1. amorphous indium gallium zinc oxide with an atomic ratio of In:Ga:Zn = 1:1:2, Zn atom (bonded to 4 O; to 5 O without the defect; 1.60 Å from the defect) at an O vacancy (charge 0; the missing O was bonded to 1 Ga and 2 Zn; nearest metals Ga at 1.5 Å, Zn at 1.6 Å, Zn at 1.7 Å, Zn at 3.2 Å and Ga at 3.3 Å): LAK on r2SCAN geometries (remark: such values missed their lab check; a learned potential made the glass) C_Q(⁶⁷Zn) 21.9 MHz
2. decomposition of adsorbed Mo(CO)6 to adsorbed Mo(CO)5 and adsorbed CO on the Mo(110) surface: rev-vdW-DF2 (remark: this method puts whole depositions too far uphill) reaction energy for separately adsorbed reactants and products -1.20 eV
3. hydroxylated (-111)-oriented monoclinic HfO<sub>2</sub> surface with 2.3 × 10¹⁴ terminal and 2.3 × 10¹⁴ bridging OH per cm², band of the Hf-O stretch of OH bonded to Hf (one mode per cell) at the reacting site before the step O-H* + Hf(OMe)4 → O-Hf(OMe)3* + MeOH, supercell cross-section 1.3 nm²: GGA-PBEsol (remark: such values missed their lab check in r2SCAN+rVV10; less sure, as it couples to atoms that were held) harmonic frequency 513 cm^-1
4. ion-pair production of [NH<sub>2</sub>]⁺ and [NH<sub>2</sub>]⁻ from N<sub>2</sub>H<sub>4</sub> by electron impact in the gas phase, parent molecule: hydrazine: B2GP-PLYP-D3(BJ)//ωB97X-D3(BJ) (remark: not checked against measurements) thermodynamic energy threshold E<sub>thr</sub> at 0 K 13.06 eV
5. the reaction SiH2Cl2* → SiHCl2* + H* on Co/Si-terminated CoSi(100): RPBE//rev-vdW-DF2 (remark: it probably has a faster way to split) forward activation barrier from the adsorbed reactant 0.32 eV, TS energy vs. gas-phase reactant -0.40 eV
6. Ir (space group Fm-3m), Si migration by the vacancy mechanism, on Ir's site, paired with a vacancy of Ir: r²SCAN net atomic charge of Si from Bader analysis, lowest-energy state 0.97 e, μ(Si) in the lowest-energy state 0.0 Bohr magnetons, ground-state relaxation volume -6.8 Å3, minimum Si-Ir distance in the ground state 2.59 angstrom
7. amorphous indium gallium zinc oxide with an atomic ratio of In:Ga:Zn = 1:3:2, Ga atom (with a share of the trapped electrons; neighbours O at 1.89, 1.92 and 1.94 Å; nearest metal Zn at 2.38 Å; 3.25 Å from the defect) at interstitial H (charge -1; as a hydroxyl; nearest metals Zn at 2.4 Å, Zn at 2.5 Å, Ga at 2.5 Å, Zn at 2.8 Å and In at 3.1 Å): HSE06 ΔSCF on r2SCAN geometries (remark: not checked against measurements; a learned potential made the glass; metals trap two of the electrons, and in HSE06 such forms are almost never as stable as charge +1; includes a lasting rearrangement of the glass; without the cell's charged background, about 0.2 eV higher per unit of positive charge) Ga 2p binding energy relative to the average for gallium in the defect-free film -0.91 eV
8. rutile SnO<sub>2</sub>, V<sub>O</sub> center, charge 0, atom: Sn with 5 O at 2.06 to 2.07 Å, 2.0 Å from the defect: r²SCAN (remark: the vacancy's electrons may be shared out unevenly) QTAIM atomic charge of Sn in the ground state 2.22 e, Sn Bader charge variation ΔQ with respect to the perfect lattice -0.36 e
9. amorphous HfSiO4, reaction Si-O + H2 → Si-H + H-O of one molecule with one Si-O bond, at one 1.6 Å bond picked for a low product, with the attacked Si bonded to 4 O, and the leaving O to 2 Si at an angle of 130° to the bond: PBE0-D3(BJ) on r2SCAN+rVV10 geometries (remark: the same calculation in r2SCAN+rVV10 missed its lab check on reaction energies; a learned potential made the glass; the search is unsure in glasses with a metal; the attacked bond doesn't fully break) reaction energy relative to the gas-phase molecule and the pristine glass (negative = exothermic) 0.06 eV
10. β-Si<sub>3</sub>N<sub>4</sub>(0001) slab terminated by 6.0 NH<sub>2</sub> and 6.0 NH per square nanometer of surface, C atom (in C5H13O2Si; bonded to 2 H and 2 C) of the adsorbed product of the step N-H* + Si(nPr)(OMe)3 → N-Si(nPr)(OMe)2* + MeOH, coverage 0.67 × 10¹⁴ cm⁻²: HSE06 ΔSCF on r2SCAN+rVV10 geometries (remark: its lab check passed, but had no case like this; the product may have lower forms) BE(C 1s) relative to E<sub>vac</sub> of the surface prior to adsorption (single-line experimental calibration) 289.26 eV
11. amorphous In-Ga-Zn oxide (In:Ga:Zn = 3:1:2), Zn atom (bonded to 4 O at 1.96 to 2.10 Å), defect-free, quenched sample 4: r2SCAN with semicore states (remark: such values missed their lab check; a learned potential made the glass) C_Q(⁶⁷Zn) -23.9 MHz
12. O vacancy with extra NH, near the a-SiO<sub>2</sub>/a-InGaZnO<sub>4</sub> interface, at a depth of 0.8 Å in amorphous InGaZnO<sub>4</sub> from interface 1: r²SCAN (remark: one site in one model; a metastable level in HSE06; the same calculation in HSE06 missed its lab check) (+1/0) charge transition level above the a-InGaZnO<sub>4</sub> VBM 0.12 eV
13. wurtzite BeO with 41.7% Mg on the cation sublattice, relaxed lattice parameters and positions (zero stress), one Be<sub>28</sub>Mg<sub>20</sub>O<sub>48</sub> SQS, no configurational averaging: r²SCAN (remark: not checked against measurements) kt2 (electromechanical coupling) 18.0 %
14. bare Ru(0001) slab, reaction [C6H15O3Si]* + Ru(dmbd)(CO)3 → [C6H15O3Si]Ru(dmbd)(CO)2* + CO (Ru(dmbd)(CO)3 = tricarbonyl(2,3-dimethylbutadiene)ruthenium) at a full inhibitor layer of trimethoxy(propyl)silane (bound by Si(nPr)(OMe)3 → SiC6H15O3* + ½ H2; 1.9 per nm²), 1.57 nm² surface unit cell, gas-phase pressure of 10 Pa: transition-state theory on optB88-vdW//r2SCAN+rVV10 (remark: not checked against measurements; with estimated vibrations) common logarithm of the net per-site reaction rate in s⁻¹ at 150 °C, competition from other reactions ignored -15.0, common logarithm of the net per-site reaction rate in s⁻¹ at 250 °C, competition from other reactions ignored -12.7, common logarithm of the net per-site reaction rate in s⁻¹ at 350 °C, competition from other reactions ignored -11.1
15. Rh (space group No. 225), suspended (111)-oriented film, 1.1 nm in thickness,, thickness of 5 atomic planes: r²SCAN (remark: magnetic here, unlike the bulk, perhaps spuriously; functionals differ widely on its moments) maximum atomic magnetic moment 0.29 Bohr magnetons, minimum local magnetic moment (negative if antiparallel to the largest) -0.29 Bohr magnetons, net total of the atom-resolved magnetic moments (5-atom cell) 0.00 Bohr magnetons
16. amorphous TiN with one added Si atom, initially placed in the largest voids and relaxed, averaged over sites: PBEsol on r2SCAN geometries (remark: not checked against measurements; a learned potential made the glass; the glass settled further at some sites) formation energy in the Si-rich limit (bulk Si reference) 0.06 eV
17. single gas-phase pair of neutral Co and Sr atoms, best candidate found for the electronic ground state: scalar-relativistic r2SCAN highest occupied molecular orbital energy at a separation of 1.2 Å -2.84 eV, highest occupied molecular orbital energy at a separation of 1.3 Å -2.83 eV, highest occupied molecular orbital energy at a separation of 1.4 Å -2.86 eV, highest occupied molecular orbital energy at a separation of 1.5 Å -2.91 eV, highest occupied molecular orbital energy at a separation of 1.6 Å -3.02 eV, highest occupied molecular orbital energy at a separation of 1.8 Å -3.26 eV
18. amorphous SiO2 with 2.1 OSiMe3 and 2.1 OH per nm², O atom (in C2H4O2; bonded to H and C; donating an H bond to O) of reacted acetic acid (turned into C3H7O2 (with CH3 from the slab, on Si)), coverage 0.69 × 10¹⁴ cm⁻²: PBEsol ΔSCF on r2SCAN+rVV10 geometries (remark: not checked against measurements; one small patch, and a learned potential made the glass; the surface is metastable, as it has a lower form; other products may be lower) ΔBE(O 1s) vs. O bonded to H and C in AcOH(g) -2.90 eV
19. amorphous InGaZnO4 of low density (5.24 g/cm³), O atom (neighbours Zn at 1.84 Å (which has 3 O), Ga at 1.85 Å (4 O), Zn at 1.89 Å (3 O); 2.8 Å from the defect) at an O vacancy (charge +2; the missing O was bonded to 1 In and 3 Zn; nearest metals In at 2.2 Å, Zn at 2.3 Å, Zn at 2.4 Å, Zn at 2.5 Å and Ga at 3.6 Å): LAK on r2SCAN geometries (remark: such values missed their lab check; a learned potential made the glass; includes a lasting rearrangement of the glass) oxygen-17 quadrupolar coupling C_Q 4.76 MHz, asymmetry parameter of the nuclear quadrupole interaction 0.51
20. ZrO<sub>2</sub> on SiO<sub>2</sub> (both amorphous), Zr atom (bonded to 7 O at 2.04 to 2.36 Å; 0.3 Å into the amorphous ZrO2 from the interface) in a stack: r2SCAN ΔSCF on HSE06 geometries (remark: atoms' shifts narrowly missed their lab check; one small model of the interface) Zr 3d binding energy shift relative to the average inside the amorphous ZrO<sub>2</sub> 0.74 eV
21. aluminum-doped ZrO<sub>2</sub>, monoclinic P21/c polymorph, 6.25% cation-site substitution, 1.56% of O sites vacant as compensation, coherent with the (001) plane of the polar phase at +3% biaxial strain, in its own most stable orientation, one SQS supercell (Zr<sub>30</sub>Al<sub>2</sub>O<sub>63</sub>): r2SCAN+rVV10 ⟨Z*⟩ of Al 3.32 e, ⟨Z*⟩ of Zr 5.22 e, ⟨Z*⟩ of O -2.59 e
22. gaseous MoF2Cl2, name: dichlorodifluoromolybdenum: ωB97X-D3(BJ) zero-point vibrational energy 0.180 eV, smallest harmonic wavenumber 100 cm^-1, largest harmonic wavenumber 705 cm^-1
23. polar o-ZrO<sub>2</sub> with 12.5% of the cations replaced by Sn, stress-free, one SQS (Zr<sub>28</sub>Sn<sub>4</sub>O<sub>64</sub>), homogeneous switching, polar layers become spacers and spacers become polar: DFT-LDA (remark: not checked against measurements) energy difference between the reversed and initial states at fixed dopant positions 1.2 meV per formula unit, ½ΔP on switching, c-axis component 52.7 μC/cm²
24. Hf-doped rutile TiO<sub>2</sub> (1 Hf replacing Ti in 8 formula units), monodomain P-1 phase in a (101) film epitaxially constrained to the IrO<sub>2</sub> lattice, referred to ideal rutile axes, fixed strain, T = 0 K: GGA-PBEsol (remark: the same calculation in r2SCAN+rVV10 missed its lab check; a very soft mode makes the permittivity uncertain normal to the film; for one orientation of the dopants; undoped rutile TiO2 comes out much too soft) average static dielectric constant 243, out-of-plane ε(0) 446, zero-frequency relative permittivity along a 224, static permittivity ε<sub>b</sub> 138, c-axis static dielectric constant 367